First-principles data

crystal	symmetry	case	theory	remark	result
4H-silicon carbide	P63mc, no. 186	As-N pair (As_Si–N_i), 4H polytype, charge 0, C1 symmetry, local vibrational mode: the 2nd highest of 2	DFT (r2SCAN)	may lie within the host's longitudinal optical band	kinetic energy fraction of the mode localized on a C neighbor at 1.42 Å from the defect N 0.29; fractional contribution of the defect's nitrogen atom to the kinetic energy of the mode 0.23; fractional contribution to the mode kinetic energy from a C atom in the neighbourhood of the defect 0.19; kinetic energy fraction of the mode localized on a Si neighbor at 1.65 Å from the defect N 0.12; angle between the c axis and the displacement of the defect N atom 51 deg
Mg substituting for one Si atom at a depth of 1.6 Å in Ni/Si-terminated NiSi(010)	-	axes b < a < c	r2SCAN+rVV10 on rescaled rev-vdW-DF2 geometries	the same calculation in rev-vdW-DF2 missed its lab check on pure metals	E_f(Mg_Si) with respect to solid Mg and Si 0.90 eV; impurity segregation energy, E(this site) − E(same site type 5.0 Å deep) 0.07 eV
amorphous HfO2 with a surface OH density of 6.7 nm⁻²	-	surface O atom (bonded to Hf, and to Si of the adsorbate; accepting an H bond from O; 1.2 Å below the adsorbate-free surface's top heavy atom) beside intact adsorbed SiCl2, coverage 0.84 per nm²	r2SCAN+rVV10	one small patch, and a learned potential made the glass; a bond of the surface opens	O-Hf bond distance 2.02 Å; bond length between surface O and adsorbate Si 1.66 Å; length of the hydrogen bond accepted from oxygen, measured between H and the acceptor 1.62 Å
(101) surface of α-cristobalite SiO2 bearing 2.4 trimethylsiloxy and 2.4 OH groups per square nanometer	-	Si atom (in a molecule with no bond to the surface; bonded to 3 O and C) of intact adsorbed Si(nPr)(OMe)3, coverage 0.61 per nm²	HSE06 ΔSCF on r2SCAN+rVV10 geometries	its lab check passed, but had no case like this; one of several forms of this termination	Si 2p3/2 binding energy (referenced to the vacuum level of the adsorbate-free surface, calibrated to one measured line) 106.88 eV; XPS chemical shift of Si 2p3/2 from the substrate component -0.99 eV
reaction of H3PO4 with Si(OH)3–OSiH3 (model compound for SiO2) that cleaves the Si–O linkage in aqueous solution	-	no further explicit waters, etchant at 1 mol/L, associative path	LC-ωPBE-D3(BJ)/SMD//B3LYP-D4	this method missed its lab check	Δ‡G at 25 °C (greatest increase from the reactants or any preceding local minimum) 74.5 kJ/mol; log10 of the reaction rate per bond in 1/s from the Eyring equation at 25 °C with 1 M etchant -0.3
β-Si3N4(0001) with 6.0 OH and 6.0 NH per nm²	-	surface N atom (bonded to 2 H and 2 Si; donating 2 H bonds to O; 1.3 Å below the adsorbate-free surface's top heavy atom) beside intact adsorbed Si2Cl6, coverage 0.67 per nm²	r2SCAN on r2SCAN+rVV10 geometries	the surface is metastable, as it has a lower form; partly dissociated, with a bond stretched by over 18%; a bond of the surface opens	Bader effective charge of nitrogen in the ground state -1.78 e; final-state Bader charge of N, including the core-hole charge -1.54 e
AlH(CH3)2 adsorbed on Al-terminated RuAl(100) precovered with 2.5 Me-amd per nm²	-	1.61 nm² cell, Me-amd: N,N'-dimethylacetamidinate	r2SCAN+rVV10//rev-vdW-DF2	the same calculation in rev-vdW-DF2 missed its lab check on clean surfaces	binding energy to the surface (negative if bound) -2.02 eV
interstitial boron (B) at the coincident interface between N-terminated wurtzite AlN(000-1) and NiAl(110)	-	one solute atom per 0.93 nm², matched at 8:11 surface cells, rotated by 12.4°, AlN strained by 3.7% and -2.7%	DFT (PBEsol)	not checked against measurements; an idealized interface, with no sites tried inside the AlN	lowest segregation energy relative to an interstitial site in bulk NiAl (negative = favored) -2.78 eV
the reaction Co(tmeda)Cl2* → Co(CH3N(CH3)CH2CHN(CH3)CH3)Cl2* + H* on Si-terminated CoSi2(111)	-	tmeda: tetramethylethylenediamine	r2SCAN+rVV10//rev-vdW-DF2	the same calculation in rev-vdW-DF2 missed its lab check; the barrier may be far too high, as the path may not begin at the reactant's lowest pose; only an estimate, as no saddle converged	activation barrier relative to the adsorbed reactant 1.46 eV; transition-state energy relative to the gas-phase reactant -0.84 eV
zinc-blende GaAs	F-43m	Li on Ga's site, charge -2, Td symmetry, local vibrational mode: the only one, 3-fold degenerate	DFT (r2SCAN)	-	harmonic frequency ω 450 1/cm; ω_harm (64-site cell, 1 k-point) 451 1/cm; harmonic mode frequency ω (defect Li as ⁶Li instead of ⁷Li) 484 1/cm
the reaction Al(N(CH3)2)2(acac)* → Al(N(CH3)2)(acac)* + N(CH3)2* on Al/Cu-terminated η2-CuAl(001) (axes b < c < a)	-	acac: acetylacetonate	harmonic transition-state theory on optB88-vdW//rev-vdW-DF2	the same calculation in rev-vdW-DF2 missed its lab check on barriers	log10(k1/s⁻¹), forward step, T = 200 °C 8.8; log10(k1/s⁻¹), forward step, T = 300 °C 9.6; log10(k1/s⁻¹), forward step, T = 400 °C 10.2; log10 of the reverse rate constant in s⁻¹ at 300 °C, per site at unit coverages 9.5; log10 γ at 300 °C, γ = reaction probability per gas-surface collision 0.0
indium phosphide (InP)	-	Si-vacancy pair (Si_In–V_P), charge +1, spin 1/2, about Cs symmetry, nucleus: In with 4 P at 2.54 to 2.61 Å, 4.03 Å from the atom with the most spin, mean of 2 alike	DD-PBE0 on HSE06 geometries	the isotropic part lacks core polarization	A_iso(¹¹⁵In) 173 MHz; ¹¹⁵In anisotropic HF coupling A_aniso (A∥ = A_iso + 2A_aniso) 14.1 MHz
reaction Ta((CH3)3CN)(HN(CH3)2)(N(CH3)2)2(NH2)* → Ta((CH3)3CN)(N(CH3)2)2(NH2)* + HN(CH3)2* on N-terminated ε-TaN(10-11)	-	-	r2SCAN+rVV10//rev-vdW-DF2	this method puts whole depositions too far uphill	reaction energy at infinite separation of the adsorbed species -2.27 eV
reaction Rh(CH2CHCH2)(CO)2* → Rh(CH2CHCH2)(CO)* + CO* on Si-terminated MnP-type RhSi(011) (axes b < a < c) precovered with 7.6 CH3 per nm²	-	1.58 nm² cell	rev-vdW-DF2	the barrier may be far too high, as the path may not begin at the reactant's lowest pose; the layer rearranges into a higher form than its reference, and a lower one may exist; the search may have missed a lower arrangement of the layer	Rh-C separation at the saddle point for the dissociating bond 3.55 Å; imaginary frequency of the transition state (magnitude, rigid slab) 138 1/cm; net charge on the adsorbate at the saddle point (Bader partitioning) -1.41 e; ΔZPE‡ (forward) -0.04 eV
the aqueous cleavage of the Ti-N bond of Ti(OOH)(OH)2-NHTi(OH)3 (a cluster model of titanium nitride in peroxide) by H2O2 (keeping its O-O bond)	-	3 further explicit waters, etchant at 1 mol/L, a path on which the metal first binds the new group	LC-ωPBE-D3(BJ)/SMD//B3LYP-D4	this method missed its lab check; the change with temperature is unreliable; the vibrations don't confirm a saddle; the metal has fewer neighbors than in many solids, so may react far more easily than its film; the metal may hold too few waters; ωB97M-V's barriers on metals are below measured ones; forms with a further bridge, which can be much lower, were left out	log10 of the reaction rate per bond in 1/s from the Eyring equation at 80 °C with 1 M etchant 4.7
amorphous In-Ga-Zn oxide (In:Ga:Zn = 1:3:6)	-	O atom (neighbours Zn at 1.89 Å (which has 4 O), Zn at 1.91 Å (4 O), Ga at 2.15 Å (4 O), In at 2.44 Å (4 O); 3.12 Å from the defect) at an O vacancy holding one H (charge -1; as H on metal; the missing O was bonded to 1 In, 1 Ga and 2 Zn; nearest metals Zn at 1.9 Å, Zn at 2.0 Å, Ga at 2.0 Å, In at 2.2 Å and Zn at 2.8 Å)	DFT (r2SCAN)	not checked against measurements; a learned potential made the glass; it may ionize in a larger cell; metals trap two of the electrons, and in HSE06 such forms are almost never as stable as charge +1; without the cell's charged background, about 0.2 eV higher per unit of positive charge; with the core hole its sign may differ	O 1s binding energy shift in the initial-state approximation, relative to the O mean in the pristine film -0.87 eV; initial-state ΔBE(O 1s) vs. the same atom without the defect -0.53 eV